Computed values

Task: estimate the PBE result for orthorhombic Ni₂Pt₄Ge₃ [Amm2].
Answer: crystallographic density Dx 13.81 g cm⁻³, average nearest-neighbour interatomic distance 2.475 angstrom, lattice parameter a 3.366 angstrom, lattice parameter b 11.79 angstrom, cell parameter along the c axis 6.763 angstrom and average distance from Ni to its 11 nearest neighbors 2.764 angstrom

Task: estimate the PBE result for cubic ordered SnAs₀.₇₅P₀.₂₅ [Pm3̄m].
Answer: crystallographic density Dx 6.356 g cm⁻³, average nearest-neighbour interatomic distance 2.879 angstrom, lattice parameter a 5.758 angstrom, average distance from P to its 6 nearest neighbors 2.879 angstrom and average distance from As to its 6 nearest neighbors 2.879 angstrom

Q: What does LDA give for monoclinic CaCdSi₂O₆ [C2/c]?
A: The crystallographic density Dx is 4.310 g cm⁻³, the average nearest-neighbour interatomic distance is 1.733 angstrom, the lattice parameter a is 9.957 angstrom, the lattice parameter b is 9.287 angstrom, the cell parameter along the c axis is 5.202 angstrom and the lattice parameter β (conventional cell) is 102.5 deg.

Q: What does PBE give for hexagonal YMn₆SnSi₃Ge₂ [P6̄m2]?
A: The crystallographic density Dx is 6.751 g cm⁻³, the average nearest-neighbour interatomic distance is 2.542 angstrom, the lattice parameter a is 5.145 angstrom, the cell parameter along the c axis is 8.227 angstrom, the average distance from Sn to its 8 nearest neighbors is 2.677 angstrom and the average distance from Si to its 8 nearest neighbors is 2.679 angstrom.